Calculated properties

r2SCAN+rVV10 predicts that SrCuSbOSe2 (space group P21/m) has a modulus of elasticity in shear of 29 GPa and a tensile modulus of 73 GPa.

r2SCAN gives cubic MgV$_{4}$Se$_{8}$ (space group F$\bar{4}$3m) a modulus of elasticity in shear of 31 GPa and a tensile modulus of 80 GPa.